Calculated properties

MACE-MPA-0 (machine-learned potential) gives Cs2Li2TiTe4 (C222) a lowest optical phonon at the zone centre (negative if imaginary) of 28.94 cm⁻¹.
r²SCAN predicts that GaGeO$_3$ (P-31m) (ε_[11-20] = -1.2%, uniaxial) has an energy relative to the unstrained cell of 1.303 meV/atom and a uniaxial stress, positive in tension of -2.774 GPa.
PBEsol gives VHf$_2$C$_2$ (R-3m) a lowest optical phonon at the zone centre (negative if imaginary) of 90.28 cm⁻¹.
PET-OMat-S (machine-learned potential) gives AgLa$_2$Sr (P4mm) a formation energy of -0.1 eV/atom.